DFT results

Sc4RuZnGa2 (R-3m), (10-10) surface, 6.7 Å film / HSE / calculated band gap 0.0 eV
monoclinic Rb2FeI4 (rubidium iron iodide) (P21, No. 4), Te_I defect (site 1 of 4), 1 in every 16 substituted / GGA-PBEsol / net spin moment of the cell 17 μB / largest spin moment on one atom 3.404 μB
rhombohedral ordered CaMg1.5Zn0.5 (R-3m, No. 166), Au_Zn defect, 1 in every 4 substituted / GGA-PBEsol / density of states within about 0.4 eV of the Fermi level 0.656 states/eV per atom
SnAs (P63/mmc), (10-10) surface, 13.7 Å film / HISS (remark: doubtful: it includes the strain energy of another functional's geometry) / surface energy 0.5 J/m²
trigonal Ga9NAs8 (P31m, No. 157), neutral As_Ga defect (site 1 of 4), 36-atom host supercell, chemical potentials taken from the elemental phases / r2SCAN+D3(BJ) (remark: doubtful: it includes the strain energy of another functional's geometry) / formation energy 1.7 eV
orthorhombic MgHf3N (magnesium hafnium nitride) (Cmcm, No. 63), (110)-oriented surface, 12.5 Å thick film / HSE12s / calculated band gap 0.0 eV
monoclinic CaTlI3 (calcium thallium iodide) (P21/m, No. 11) / r2SCAN+rVV10 / volume 41 Å³ per atom
tetragonal intermetallic Hf4CoAg(110) (P4/mmm, No. 123), 4.5 Å thick film / r²SCAN / calculated band gap 0.0 eV
monoclinic Sc5AsSe5(100) (C2/m, No. 12), 11.4 Å thick film / N12 (remark: doubtful: it includes the strain energy of another functional's geometry) / surface energy 1.2 J/m²
Ti3AgS6 (R-3), (11-20) surface, 8.8 Å film / GGA-PBEsol / density of states within about 0.2 eV of the Fermi level 0.364 states/eV per atom
orthorhombic intermetallic Mg2Sc3Ni2 (Cmmm, No. 65) / GGA-PBEsol / lattice constant a 3.661 Å / lattice constant b 21.56 Å / lattice constant c 3.373 Å / density 3.753 g/cm³ / mean distance to the nearest neighbour 2.646 Å / shortest distance between two atoms 2.351 Å
rhombohedral Pb3CdS2Se2(11-20) (R-3m, No. 166), 10.4 Å thick film / r2SCAN+SOC (remark: doubtful: it includes the strain energy of another functional's geometry) / surface energy 0.3 J/m²